First-principles data

Compound	Symmetry	Theory	Result
monoclinic Ag5LaS4	C2/m	r²SCAN	hole effective mass at 15° from the a axis 0.41 m0; hole effective mass at 15° from the normal to the ab plane 1.2 m0; effective hole mass parallel to b 5.0 m0
monoclinic Hg3SeO10Te2	P2_1	r²SCAN+rVV10	effective hole mass parallel to b 4.4 m0; hole effective mass at 5° from the normal to the ab plane 6.6 m0; hole effective mass at 5° from the a axis 13 m0
monoclinic C8H16Au2N8Ni	C2/m	r²SCAN+rVV10	effective hole mass parallel to b 8.6 m0; hole effective mass at 16° from the normal to the ab plane 14 m0
monoclinic ZnN3H8Br	P2_1/c	r²SCAN+rVV10	effective hole mass parallel to b 5.0 m0; effective hole mass along the crystallographic c axis 7.9 m0
monoclinic Nb2Se9	C2/c	r²SCAN+rVV10	hole effective mass mh* at 11° from the (100) normal 2.0 m0; m* of holes at 11° from the c-axis 6.1 m0; effective hole mass parallel to b 7.2 m0
C11H18O3	P21	r²SCAN+rVV10	effective hole mass parallel to b 8.4 m0; hole effective mass along [100] 26 m0
hexagonal K3P	P6_3/mmc	r²SCAN+rVV10	in-plane (ab) hole effective mass 4.0 m0; effective hole mass along the crystallographic c axis 3.7 m0
tetragonal Mo3Y2O12	P-42_1m	r²SCAN	in-plane (ab) hole effective mass 31 m0
NdYCu2O4	P-3m1	r²SCAN	in-plane (ab) hole effective mass 3.6 m0; effective hole mass along the crystallographic c axis 4.6 m0
MnUO4	Cmmm	r²SCAN+U	effective hole mass parallel to b 0.73 m0; effective hole mass along the crystallographic c axis 1.6 m0; hole effective mass along [100] 3.1 m0
monoclinic MoHoO4Cl	C2/m	r²SCAN	effective hole mass along the crystallographic c axis 0.56 m0
monoclinic USc2Rb2S6	C2/m	r²SCAN+rVV10	effective hole mass parallel to b 14 m0; hole effective mass along [100] 19 m0